| Compound | Symmetry | Functional | Result |
|---|---|---|---|
| tetragonal CuRh3 | No. 139 | DFT-PBEsol | elastic stiffness c13 202.1 GPa; elastic stiffness c33 378.4 GPa; elastic stiffness c44 154.3 GPa; directionally averaged bare plasma frequency 5.723 eV; ωp (basal plane) 6.507 eV; ωp ∥ c 3.683 eV |
| tetragonal CsRbH2I4 | No. 97 | DFT-PBEsol | elastic stiffness c13 6.19 GPa; elastic stiffness c33 11.26 GPa; elastic stiffness c44 3.98 GPa; Voigt-Reuss-Hill Poisson ratio ν_VRH 0.293; vL (polycrystal) 1.986 km s⁻¹; aggregate shear-wave velocity VS 1.074 km s⁻¹ |
| trigonal Mg2HgSSe2 | No. 156 | N12 | elastic stiffness c13 33.47 GPa; elastic stiffness c33 82.96 GPa; elastic stiffness c44 14.44 GPa; Voigt-Reuss-Hill Poisson ratio ν_VRH 0.348; vL (polycrystal) 3.919 km s⁻¹; aggregate shear-wave velocity VS 1.892 km s⁻¹ |
| TiAuIn2 | P4/mmm | hybrid DFT (HSE06) | elastic stiffness c13 83.09 GPa; elastic stiffness c33 163.2 GPa; elastic stiffness c44 47.66 GPa; Voigt-Reuss-Hill Poisson ratio ν_VRH 0.323; vL (polycrystal) 4.018 km s⁻¹; aggregate shear-wave velocity VS 2.053 km s⁻¹ |
| hexagonal Li2Be2PAs | No. 187 | DFT-PBEsol | elastic stiffness c13 14.42 GPa; elastic stiffness c33 47.84 GPa; elastic stiffness c44 23.76 GPa; Voigt-Reuss-Hill Poisson ratio ν_VRH 0.194; vL (polycrystal) 6.460 km s⁻¹; aggregate shear-wave velocity VS 3.980 km s⁻¹ |
| hexagonal LaSeF | No. 186 | DFT-PBEsol | elastic stiffness c13 38.02 GPa; elastic stiffness c33 123.8 GPa; elastic stiffness c44 7.24 GPa; Voigt-Reuss-Hill Poisson ratio ν_VRH 0.375 |
| NbPtCu | P-6m2 | hybrid DFT (HSE06) | elastic stiffness c13 99.47 GPa; elastic stiffness c33 471.1 GPa; elastic stiffness c44 44.24 GPa; Voigt-Reuss-Hill Poisson ratio ν_VRH 0.348; vL (polycrystal) 4.938 km s⁻¹; aggregate shear-wave velocity VS 2.384 km s⁻¹ |
| Ta2RhPd | P4/mmm | DFT-PBEsol | elastic stiffness c13 175.2 GPa; elastic stiffness c33 392.4 GPa; elastic stiffness c44 127.5 GPa; directionally averaged bare plasma frequency 6.321 eV; ωp (basal plane) 6.444 eV; ωp ∥ c 6.069 eV |